DFT results

We ran DFT (r2SCAN) on FeW3V4 [P4/mmm] and found that its states at the Fermi level per eV per atom of its element (V 3d) is 0.47, its states at the Fermi level per eV per atom of its element (W 5d) is 0.34 and its states at the Fermi level per eV per atom of its element (Fe 3d) is 0.29.
When RuAgLiCl6 [P-31c] is calculated with DFT (r2SCAN), the volume is 21.8 Å³ per atom.
When ordered Ta0.5Nb0.5Te2 [P-6m2] is calculated with r²SCAN+rVV10, the interband ε2 (3 eV) is 10 and the interband ε2 (5 eV) is 12.
We ran r²SCAN+rVV10 on Rb2NaScBr6 [I4/m] and found that its electron effective mass is 4.80 electron masses.
When ordered YTe0.25Se0.75 [Pm-3m] is calculated with r²SCAN+rVV10, the mean interband ε2 from 800 to 2500 nm is 2.8.
We ran DFT (r2SCAN) on InZnFe6N2 [R-3m] and found that its field gradient Vzz (Zn) is 0.09 ×10²¹ V/m², its field gradient's asymmetry (Zn) is 0.00, its quadrupole coupling size (Zn) is 0.278 MHz, its highest NQR line (Zn) is 0.083 MHz, its field gradient Vzz (In) is 1.44 ×10²¹ V/m² and its field gradient's asymmetry (In) is 0.00.
We ran DFT (r2SCAN) on SnIrFeTi [F-43m] and found that its states at the Fermi level is 0.33 per eV per atom.
When infinite-layer CuSrO2 is calculated with DFT (r2SCAN), the electron mass (in the ab plane) is 0.52 m_e and the electron mass (along c) is 6.4 m_e.